Simulation summary

With PBEsol ΔSCF on r²SCAN+rVV10 geometries, we obtain for an O atom (in C4H10AlO4; bonded to H and O; accepting an H bond from O, donating an H bond to O) of the adsorbed product of the step O-AlMe(OiPr)* + O3 → O-Al(OiPr)(CH2-OOOH)* (earlier: AlMe2(OiPr) monomer binds at O-H and loses Me as CH4) on hydroxylated α-cristobalite SiO2(101) (single silanols, 4.9 OH/nm²) (θ = 0.61 nm⁻²) (remark: not checked against measurements; the product may have lower forms; less sure, as electrons probably drifted into a level that the hole pulls down) an O 1s binding energy minus that of O bonded to O in gaseous O3 of -2.51 eV.

With transition-state theory on r²SCAN+rVV10, we obtain for the reaction Si-O + NH3 → Si-NH2 + H-O of one molecule with one Si-O bond in amorphous Al2SiO5 (at one 1.6 Å bond picked for a low product, with the attacked Si bonded to 4 O, and the leaving O to 1 Si and 1 Al at an angle of 156° to the bond) (remark: not checked against measurements; a learned potential made the glass; other bonds change too; may be several orders of magnitude too high; the search is unsure in glasses with a metal; the highest of 3 saddles; rough, as the saddle's unstable mode wasn't resolved; a higher saddle may lie on the way; no tunnelling or back reaction) a log10 of the reaction rate per bond in s⁻¹ at 25 °C, in equilibrium with the gas at 1 bar of -26.5.

Calculations on one Ca atom on free-standing pristine monolayer 1T-PtSe2 with r²SCAN+rVV10 (remark: not checked against measurements; may not be converged) yield an activation energy for penetration of the sheet from the site where it lands of 2.49 eV.

With r²SCAN ΔSCF on r²SCAN+rVV10 geometries, we obtain for a Zr atom (bonded to 4 I, and to 3 Cu of the surface) of intact adsorbed ZrI4 on adsorbate-free Cu(111) (θ = 1.14 nm⁻²) (remark: not checked against measurements; less sure for a transition metal in a compound) a Zr 3d5/2 binding energy shift relative to Zr bonded to 4 I in gas-phase ZrI4, with the work function of the adsorbate-free surface added of -2.98 eV, a Zr 3d5/2 BE shift due to initial-state effects, relative to Zr with bonds to 4 I in ZrI4 vapor, with the adsorbate-free surface's WF added of -0.29 eV and a final-state (FS) term of the Zr 3d5/2 CLS (ref. Zr bound to 4 I in ZrI4 gas, adsorbate-free surface WF added) of -2.69 eV.

With B2GP-PLYP-D3(BJ)//ωB97X-D3(BJ), we obtain for gas-phase PtCl2(CO)2 fragmenting into PtCl(CO)2 and atomic chlorine (remark: not checked against measurements) a D_0 of 3.35 eV.

Calculations on SiClCH2CHCH2 adsorbed on Si-terminated IrSi(011) (axes b < a < c) with rev-vdW-DF2 (remark: this method missed its lab check) yield a ΔE_f [CH4(g)/SiH4(g)/HCl(g)/H2(g) reference] of -0.25 eV.

Calculations on the reaction Si-N + H2S → Si-SH + H-N of one molecule with one Si-N bond in glassy Si3N4 (single 1.82 Å bond picked for low TS energy, attacked Si 4-fold coordinated by N, leaving N 3-fold coordinated by Si with its other bonds at 90° and 134° to this one) with PBE0-D3(BJ) on r²SCAN+rVV10 geometries (remark: a learned potential made the glass) yield a computed E_LUMO − E_HOMO at Γ for the starting cell without the molecule of 5.17 eV and a computed zone-centre energy gap of the cell at the product geometry of 5.25 eV.

Calculations on palladium at the coincidence interface joining Cu(111) to bcc Ta(110) (1 solute per 0.78 nm², 14:10 surface unit cell match, twist angle 10.2°, Ta strain 3.1% and -2.7%) with DFT-PBEsol (remark: not checked against measurements; an idealized interface, with no sites tried inside the Ta) yield a ΔE_seg for the most stable segregation site, bulk Cu substitutional reference (negative = attractive) of -0.45 eV.

With r²SCAN+rVV10, we obtain for La-substituted BaTiO3 perovskite (2 La replacing Ba, 1 Ba vacancy, 8-f.u. cell) (lowest-energy configuration found, relaxed to zero stress, space group Cm) (remark: not checked against measurements) a proportion of the valence band edge derived from oxygen states of 0.98 and a Ti character of the CBM of 0.95.

Calculations on a PtSe2 monolayer on a polar CuInP2Se6 monolayer ((√3×√3)R30° on (1×1), polar layer strained to fit, with PtSe2 on its Cu-bearing face and its dipole pointing toward that face) with rev-vdW-DF2 with spin-orbit coupling (remark: not checked against measurements) yield a valence band maximum relative to the vacuum above (at Γ in the supercell's folded zone) of -5.687 eV, a wavefunction weight on layer 1 from the bottom at the valence band edge E_v of 12 %, a wavefunction weight on layer 2 from the bottom at the valence band edge E_v of 88 %, a vacuum-aligned CBM (top-surface vacuum, supercell Γ) of -4.756 eV, a CBM weight on layer 1 from the bottom of 93 % and a CBM weight on layer 2 from the bottom of 7 %.

Calculations on the gas-phase dissociation AsH2(OEt)⁺ → AsH(OEt)⁺ + H with ωB97M-V//ωB97X-D3(BJ) (remark: not checked against measurements) yield an energy of dissociation at 0 K of 1.67 eV.

With DFT (r2SCAN), we obtain for an O atom (bonded to 4 In; 3.45 Å from the defect) at interstitial H (charge -1; as H on metal; nearest metals In at 1.9 Å, In at 2.2 Å, In at 2.5 Å, In at 3.4 Å and In at 3.6 Å) in In-Ga-Zn oxide (amorphous, 10:1:1 metal atomic ratio) (remark: such values missed their lab check; a learned potential made the glass; usually not the lowest form at this charge; includes a lasting rearrangement of the glass) a ¹⁷O quadrupole coupling C_Q (eQV_zz/h) of 1.06 MHz and an electric-field-gradient (EFG) asymmetry η of 0.39.